{"formula": "interstitial H in a non-crystalline In-Sn-Zn mixed oxide (In:Sn:Zn = 4:1:1 by moles of metal)", "case": "electron chemical potential at the CBM, ½H2 as the reservoir", "xc": "DFT-HSE06", "remark": "a learned potential made the glass; the activation energy is too high, to judge by measurements on In-Ga-Zn oxides", "σ(E_f,min + Em,LR) over samples, q = +1 [eV]": 0.13}